Calculated properties

Within PET-MAD-S 1.6 (machine-learned potential), a neutral vacant Si site in ZrSiS (zirconium silicon sulfide) [P4/nmm, No. 129] ((001) biaxial strain ε = -2.4%, 24-atom cell, relative to the pure elements) is found to have a defect formation enthalpy ΔHf of 1.72 eV. Neutral antisite P on the N sublattice in AlIn2NP2 [P3m1, No. 156] (relative to the pure elements, supercell of 24 atoms) was studied in DFT-PBE (remark: doubtful: it includes the strain energy of another functional's geometry), where its defect formation enthalpy ΔHf equals -0.72 eV. Within rev-vdW-DF2, an AlScN2(11-20) slab [R-3m, No. 166] (slab thickness = 9.1 Å) is found to have an E_vac − E_VBM of 4.01 eV. Within DFT-PBEsol, a neutral vacant As site in Ga3P2As [I-4m2, No. 119] (relative to the pure elements, supercell of 30 atoms) (remark: doubtful: it includes the strain energy of another functional's geometry) is found to have a defect formation enthalpy ΔHf of 2.40 eV. Within DFT (LDA), an Y atom occupying a Sc lattice site in ScTe (scandium monotelluride) [P63/mmc, No. 194] (Y doping level: 6.25%) is found to have a DOS within ~0.4 eV of EF of 0.546 states/eV per atom. an orthorhombic molybdenum monoboride(001) slab (slab thickness = 7.7 Å) was studied in DFT-PBEsol, where its mean distance to the closest neighbouring atom equals 2.031 angstrom, its geometric slab thickness excluding atomic radii equals 6.054 angstrom and its minimum interatomic distance equals 1.792 angstrom. Within rigid-ion Morse (force field), SiGeO4 [P63, No. 173] (remark: doubtful) is found to have a largest normal-mode wavenumber at the simulation cell's Brillouin-zone center of 1112 1/cm. a V2CAs MAX phase(11-20) slab (slab thickness = 7.7 Å) was studied in DFT (r2SCAN), where its mean distance to the closest neighbouring atom equals 2.121 angstrom, its geometric slab thickness excluding atomic radii equals 7.122 angstrom and its minimum interatomic distance equals 1.975 angstrom. BiScO2S [Cmcm, No. 63] was studied in MACE-MPA-0 (machine-learned potential), where its E_form equals -2.01 eV atom⁻¹. Within rVV10, a neutral Sb-on-Te antisite (site 1 of 4) in PbSb4Te7 [P-3m1] (36-atom cell) is found to have a mean outward NN displacement Δr around the defect of -0.111 angstrom and a largest atomic shift in the host crystal of 0.115 angstrom. Within DFT-PBE, the (001) surface of InScO3 [C2/m] (6.6 Å film) is found to have a specific surface energy of 0.66 J/m². MoWSe2Te2 [P-6m2, No. 187] was studied in rev-vdW-DF2, where its c13 equals 12.27 GPa, its c33 equals 50.18 GPa, its c44 equals 19.29 GPa and its VRH Poisson's ratio equals 0.195.